Calculated properties

Crystal & Space group & Case & Method & Result \\
\hline
tetragonal CuInSiS$_4$ & I-4 & (001) biaxial strain, ε = -0.5% & r2SCAN+D4 & static permittivity 8.9 \\
monoclinic As$_4$Se$_3$Te$_3$ & Cm & (100) biaxial strain, ε = -3% & rVV10 & volume 26.3 Å³ per atom \\
rhombohedral MgCdO$_2$ & R3m & (0001) biaxial strain, ε = +1.2% & rVV10 & volume 14.7 Å³ per atom \\
orthorhombic Ta$_6$Cr$_2$MoCo$_3$ & Immm & - & DFT (r2SCAN) & net moment 0.27 μB per atom \\
tetragonal Ga$_3$BN$_2$P$_2$ & P-4m2 & at the lattice parameters of Al$_3$BN$_2$P$_2$ & DFT (r2SCAN) & mean distance to the nearest neighbour 1.966 Å; mean distance from the Ga site to its first shell of neighbours 1.960 Å \\
trigonal Ca$_2$MgTe$_3$ & P-3m1 & - & PBEsol+D3(BJ) & volume 28.4 Å³ per atom \\
monoclinic Cs$_2$MgPbSe$_2$S$_2$ & C2 & - & r2SCAN+SOC & volume 32.5 Å³ per atom \\
rhombohedral Cu$_5$Ge & R32 & (0001) biaxial strain, ε = +2.4% & r2SCAN+D3(BJ)-ATM & volume 12.2 Å³ per atom \\